formula, space group, functional, remark, result
Fr2Li3Br5, C2/m, r2SCAN, -, mean nearest-neighbor distance d_NN(Br) 2.514 Å
monoclinic BaMgH2O2At2, Cm, PET-MAD-S 1.6+D3(BJ) (machine-learned potential), doubtful: it relaxed to a cell whose proportions differ from the given one's by over 8%, atomic volume 23.6 Å³/atom